Simulation summary

Crystal	Space group	Case	Method	Result
Y4Bi3	#220	neutral Bi-on-Y antisite defect (Bi(Y)), 28-atom supercell, Y-rich conditions	PET-OMat-S (machine-learned potential)	formation energy 2.95 eV
Mg2NiCu(110) surface	#225	6.5-Å-thick slab	r²SCAN	average DOS within approximately ±0.2 eV of the Fermi level 0.500 states/eV per atom